DFT results

When the etch step (*Si)SiF3 + HF(g) → *SiH + SiF4(g) (HF breaking the last Si-Si back bond; once the site has reacted with 2 F2) on (110) surface of silicon with every outermost atom terminated by a single fluorine atom (cell area 1.25 nm²) is calculated with transition-state theory on r2SCAN+rVV10 (remark: this method missed its lab check on barriers; a higher saddle may lie on the way; a lower path may exist), the log10 of the reaction rate per free site in s⁻¹ from the gas phase at 1 Torr and 25 °C is -22.1, the log10 of the reaction rate per free site in s⁻¹ from the gas phase at 1 Torr and 250 °C is -11.6, the log10 of the reaction rate per free site in s⁻¹ from the gas phase at 1 Torr and 600 °C is -5.9, the log10 of the elementary-step rate constant in s⁻¹ from the adsorbed state at T = 25 °C is -17.2, the log10 of the elementary-step rate constant in s⁻¹ from the adsorbed state at T = 250 °C is -5.0 and the log10 of the elementary-step rate constant in s⁻¹ from the adsorbed state at T = 600 °C is 1.5.
When the reaction O-H* + TiF4 → O-TiF3* + HF (first ligand exchange) on α-cristobalite SiO₂(101) surface with 4.9 single silanol groups/nm² (cell area 1.63 nm²) is calculated with transition-state theory on r2SCAN+rVV10 (remark: this method missed its lab check on barriers; the products lie above the transition state), the log10 of the reaction rate per free site (s⁻¹) from the gas phase at 1 Torr and 200 °C is 3.6, the log10 of the reaction rate per free site (s⁻¹) from the gas phase at 1 Torr and 300 °C is 3.0, the log10 of the reaction rate per free site (s⁻¹) from the gas phase at 1 Torr and 400 °C is 2.5, the log10 surface reaction rate constant (s⁻¹, from the adsorbed state, 100 °C) is 2.8, the log10 surface reaction rate constant (s⁻¹, from the adsorbed state, 200 °C) is 4.6 and the log10 surface reaction rate constant (s⁻¹, from the adsorbed state, 300 °C) is 5.9.
We ran transition-state theory on RPBE//r2SCAN+rVV10 on the etch step F2(g) → F (on a further Si) + F (on the site's own Si and its neighbour Ge), with the surface's Si-Ge parted (the first reaction of F2 near the Si-Si back bond of (*Ge)(*GeF)(*Si)SiF) on (2×1) Si₀.₅Ge₀.₅(100) with one fluorine atom chemisorbed on each atom of the surface dimers (at a site with one Si that starts bonded to F at 1.59, Si at 2.35, Ge at 2.39 and Ge at 2.47 Å, 1.22 nm² cell) (remark: r2SCAN+rVV10 missed its lab check on barriers; another bond may react more easily; one random arrangement of the alloy; the saddle may be that of another motion) and found that its log10 of the reaction rate per free site in s⁻¹ from the gas phase at 1 Torr and 25 °C is 0.7, its log10 of the reaction rate per free site in s⁻¹ from the gas phase at 1 Torr and 250 °C is 2.0 and its log10 of the reaction rate per free site in s⁻¹ from the gas phase at 1 Torr and 600 °C is 2.9.
We ran transition-state theory on RPBE//r2SCAN+rVV10 on the etch step (*Ge)3GeF + HCl(g) → (*Ge)2GeClF + *GeH (HCl breaking the Ge-Ge back bond) on Ge(111), with one H on each top Ge atom (1.25 nm² cell) (remark: r2SCAN+rVV10 missed its lab check on barriers) and found that its log10 of the reaction rate per free site in s⁻¹ from the gas phase at 1 Torr and 25 °C is -29.7, its log10 of the reaction rate per free site in s⁻¹ from the gas phase at 1 Torr and 250 °C is -15.7 and its log10 of the reaction rate per free site in s⁻¹ from the gas phase at 1 Torr and 600 °C is -8.1.